Si at the Σ5 (310)[001] symmetric tilt grain boundary in fcc Rh, one solute atom per 0.91 nm²
functional: r²SCAN
remark: only its sign was checked against measurements
effect of solute on work of separation, per solute atom, Rice-Wang (positive = cohesion-enhancing, negative = embrittling), without solute rearrangement to other surface sites: 0.28 eV
change in the Griffith work of interfacial separation due to the solute (solute left at the site where cleavage finds it): 0.05 J/m^2

perovskite-phase SrTiO₃ with Ba occupying 4 of the Sr sites in 8 formula units, single SQS, fully relaxed, space group Cc, pseudocubic a ≤ b ≤ c
functional: GGA-PBEsol
remark: the same calculation in r2SCAN+rVV10 missed its lab check; the cell is polar, so this may be a frozen ferroelectric's response; omits the quantum motion that keeps real SrTiO3 non-polar
ω_soft (E ∥ a): 92 1/cm
soft phonon frequency for polarization along b: 92 1/cm
frequency of the soft mode polarized along c: 91 1/cm
ratio of the soft-mode dielectric strength to the ionic permittivity along a: 0.11
fraction of the b-axis ionic permittivity due to the soft mode: 0.11
relative contribution of the soft mode to the lattice dielectric constant along c: 0.15

gas-phase dissociative electron attachment e⁻ + RhCp(NH3) → Rh(NH3)⁻ + Cp
functional: ωB97M-V//ωB97X-D3(BJ)
remark: not checked against measurements
reaction threshold energy from thermochemistry at 0 K: 3.26 eV

amorphous-phase In₂O₃, O atom (bonded to 4 In; to 3 In without the defect; 3.32 Å from the defect) at interstitial H (charge +1; as a hydroxyl; nearest metals In at 2.5 Å, In at 2.6 Å, In at 2.7 Å, In at 2.7 Å and In at 2.7 Å)
functional: HSE06 on r²SCAN geometries
remark: such values missed their lab check; a learned potential made the glass; the sign means little, as η is near 1
¹⁷O C_Q: 3.51 MHz

Si(100)-(2×1), with one H on each dimer atom, etch step (*Si)2(*SiH)SiF + HF(g) + H2O(g) → (*Si)2SiF2 + *SiH2 + H2O(g) (HF breaking the Si-Si dimer bond, with H2O as the proton's relay; biaxially strained by -2%), 1.14 nm² cell
functional: HSE06-D3(BJ)//r²SCAN+rVV10
remark: its k-points omit Γ, so the gap may be too wide
position of the slab's lowest empty electronic level after the step and loss of any gaseous product (vacuum level set to zero): -3.44 eV

Ru(0001)-(2×2) with 0.25 ML of O in hcp sites, Hf atom (bonded to 3 N and 5 C, and to O of the surface) of intact adsorbed HfCp(NMe2)3, surface coverage 0.99 nm⁻²
functional: r²SCAN+rVV10
minimum bond distance r_min(Hf–N): 2.08 Å
largest bonded Hf–N distance: 2.36 Å
minimum bond distance r_min(Hf–C): 2.51 Å
largest bonded Hf–C distance: 2.57 Å
adsorbate–substrate bond distance d(Hf–O): 2.16 Å
vertical distance above the highest heavy atom of the adsorbate-free surface: 2.1 Å

alpha-GeTe (space group R3m), Co interstitial defect
functional: DD-RSH-CAM
remark: a lower state may be missing; this method missed its lab check on levels
no-phonon line energy for hole trapping by the defect in charge state +1: 0.37 eV
d_FC (hole capture, initial charge state +1): 0.13 eV
⟨ħω⟩ (h⁺ capture, initial q = +1): 13 meV
Huang–Rhys factor S (lower bound, hole capture, q = +1): 9.5
classical barrier height E_b for nonradiative h⁺ capture at q = +1: 0.12 eV
PL band maximum ħω_max for radiative capture of a VBM hole in charge state +1: 0.24 eV

a-Al₂O₃ (7.2 OH/nm²), reaction Mo(CO)6 → Mo(CO)5* + CO at a full inhibitor layer of butylphosphonic acid (bound by BuPO3H2 + OH* → PC4H10O3* + H2O; 5.4 per nm²), supercell area 1.11 nm², p_gas = 10 Pa
functional: transition-state theory on r²SCAN+rVV10
remark: not checked against measurements; a structure isn't fully relaxed; from a constrained structure, not a true saddle; one patch of a glass that a learned potential made; the final products' energy is unknown; the reference layer relaxed to a lower form; the slab has a lower form; with estimated vibrations
log10 of the net rate per site in s⁻¹ at 150 °C, for this reaction in the absence of competing ones: -139.4
log10 of the net rate per site in s⁻¹ at 250 °C, for this reaction in the absence of competing ones: -112.9
log10 of the net rate per site in s⁻¹ at 350 °C, for this reaction in the absence of competing ones: -94.8

interstitial O at the 180° domain wall on (010) in polar orthorhombic (Pca21) HfO2, wall without tetragonal-mode reversal or polar-layer shift, moving with O kept inside its cation tetrahedron, one q = -2 defect per 53 Å² of wall, located at (0, 0, 0.5) in the non-polar parent cell
functional: LDA on r²SCAN+rVV10 geometries
remark: not checked against measurements; the defect partly reverses its neighbours; the defect changes its form as the wall passes; a layer can be half reversed, so the wall's places are only nominal; the extra O can hold its layer partly reversed; the wall slides freely from some places; uncorrected for its images' field, which can attract the wall
highest overall energy barrier for domain-wall motion past the defect in the easier direction: 0.529 eV
overall energy barrier for the domain wall to pass the defect, harder direction: 0.530 eV

NiAl intermetallic (space group Pm3̄m), vacancy-assisted Ta migration, substitutional on the Ni site, paired with V_Ni
functional: PBEsol on r²SCAN geometries
remark: not checked against measurements
solute–vacancy binding energy (positive = attractive): 0.17 eV

Re (space group P6₃/mmc), Mo substitutional
functional: optB86b-vdW on r²SCAN geometries
remark: not checked against measurements
heat of solution of Mo from bulk molybdenum: 0.46 eV

single germanium atom substituted into the iridium lattice 4.4 Å beneath the (111) face
functional: rev-vdW-DF2
remark: this method missed its lab check on pure metals
energy to replace one iridium atom with germanium using the elemental solids as reservoirs: 0.63 eV

BN (space group F-43m), interstitial H, in its lowest form at each charge
functional: r²SCAN
remark: not checked against measurements
relaxation volume for q = -1, E_F at the VBM: 4.7 Å^3
relaxation volume at charge -1, Fermi level at the bottom of the conduction band: 4.1 Å^3
sensitivity of the defect formation energy to biaxial tensile strain in the (001) plane, charge state -1, electron chemical potential at the VBM: -179 meV/%
dE_f/dε for uniaxial stress ∥ [110] (ε > 0 in tension, q = -1, E_F = E_VBM, min. over orientations): -101 meV/%
upper limit over orientations of the formation energy vs. tensile strain slope, uniaxial stress along [110], charge -1, Fermi energy at the valence band edge: -79 meV/%

a-In–Ga–Zn–O with cation ratio In:Ga:Zn = 2:2:1, O atom (bonded to 3 In and 1 Ga; 3.91 Å from the defect) at interstitial H (charge +1; as a hydroxyl; nearest metals In at 2.3 Å, Ga at 2.6 Å, In at 2.6 Å, In at 2.7 Å and Ga at 2.9 Å)
functional: LAK on r²SCAN geometries
remark: such values missed their lab check; a learned potential made the glass
¹⁷O C_Q: -1.39 MHz

the first transition state in the aqueous cleavage of the Sb-O bond of Sb(OH)2-OSb(OH)2 (a cluster model of the native oxide of a III-V compound of Sb) by HF2⁻, 3 further explicit waters, etchant at 1 mol/L, associative path; at this point: Sb-F forms and H transfer
functional: B3LYP-D4/C-PCM
Sb–O distance to the leaving group: 1.996 Å
magnitude of the unstable-mode frequency: 60 1/cm
r(Sb–F, forming): 3.062 Å
angle between the incoming and leaving groups at the reaction center: 151 deg

second transition state in the aqueous cleavage of the Hf-O bond of Hf(OH)3-OTi(OH)3 (a cluster model of doped or mixed HfO2) by H2O2 (keeping its O-O bond), 3 further explicit waters, etchant at 1 mol/L, a path on which the metal first binds the new group; at this point: Hf-O forms and 2 H transfers
functional: B3LYP-D4/C-PCM
Hf–O distance to the leaving group: 2.137 Å
magnitude of the unstable-mode frequency: 517 1/cm
r(Hf–O, forming): 2.119 Å
angle between the incoming and leaving groups at the reaction center: 90 deg